Simulation summary

| crystal | symmetry | system | method | ε_s (AMSET input) | effective POP energy [meV] |
|---|---|---|---|---|---|
| ZnS | P6₂22, no. 180 | - | phonons at Γ and the response to a field (r2SCAN+rVV10) | 13.8 | 32 |
| SbSiTe₃ | R3̄, no. 148 | temperature: 300, bands: hse06, carriers: electrons, doping: 19 | phonons at Γ and the response to a field (r2SCAN+rVV10) | 33.4 | 17 |
| ZnAlSbTe | R3m | - | phonons at Γ and the response to a field (r2SCAN+rVV10) | 11.1 | 29 |
| Sn₂SiTe₆ | C2/c, no. 15 | - | phonons at Γ and the response to a field (r2SCAN+rVV10) | 14.5 | 11 |